Simulation summary

Within HISS, an N vacancy with added O near the interface of SiO2 on Si3N4 (model 2) (0.0 Å into the amorphous Si3N4 from interface 1) (remark: one site in one model; shallow levels aren't counted) is found to have a stable charge with the Fermi level at the VBM of amorphous Si3N4 of 1 e and a stable charge with the Fermi level at the CBM of amorphous Si3N4 of -1 e.